Computed values

Formula, Symmetry, Case, Theory, Remark, Result
tetragonal Pb5STe4, No. 139, -, PBE, -, calculated smallest direct gap 0.496 eV
orthorhombic HfTa2NbC4, No. 65, +3% axial strain in the [100] direction, PBE, -, volume 11.7 Å³ per atom
cubic SnOS, No. 198, -, PBE0@PBE, -, calculated smallest direct gap 1.845 eV
beta-Sn-type indium(III) antimonide, -, under biaxial strain of +0.8% in the (001) plane, PBEsol, -, "density of states within about 0.2 eV of the Fermi level 0.414 states/eV per atom; mean Fermi velocity 11.92 10⁵ m/s; mean in-plane stress, positive in tension 1.107 GPa"
orthorhombic WTiO4, No. 47, under biaxial strain of +3% in the (100) plane, r2SCAN, doubtful, energy relative to the unstrained cell 24.08 meV/atom
chalcopyrite CuGaSe2, I-42d, +0.8% biaxial strain in the (001) plane, PET-OMAD-S (machine-learned potential), -, "energy relative to the unstrained cell 0.632 meV/atom; mean in-plane stress, positive in tension 0.590 GPa"
cubic TlO4Cl, No. 216, "(001) biaxial strain, ε∥ = +3%, ε⊥ = 0", PBE, doubtful, hole mass (harmonic mean over directions) 4.117 m_e
tetragonal arsenic(V) fluoride, No. 87, at a pressure of 0.5 GPa, PBE+D3(BJ), -, change in volume -3.827 %
AgSbAsI, Pmc21, -, PBE, -, formation energy 0.18 eV per atom
SnGe2SiO8, C2/m, -, PBEsol, -, bulk modulus 229 GPa
GaAlAsP, Pmm2, at 3 GPa, PBEsol, -, lowest optical phonon at the zone centre (negative if imaginary) 87.16 cm⁻¹; mean electronic relative permittivity 10.15; long-wavelength refractive index (mean over directions) 3.186
rhombohedral HfTiCN, No. 160, -, LDA, -, density of states within about 0.2 eV of the Fermi level 0.298 states/eV per atom; mean Fermi velocity 6.590 10⁵ m/s
orthorhombic CoPdF4, No. 65, -, SevenNet-0 (machine-learned potential), -, bulk modulus 98 GPa
Si4C3Ge, P-4m2, -, PBEsol, -, formation energy 0.06 eV per atom
Ti2NbN3, Immm, "+1.5% uniaxial strain along [100], other dimensions held", PET-OMat-S (machine-learned potential), -, "energy relative to the unstrained cell 3.099 meV/atom; uniaxial stress, positive in tension 6.418 GPa"
monoclinic MnZnCl2Br2, No. 12, -, LDA, -, volume 21.5 Å³ per atom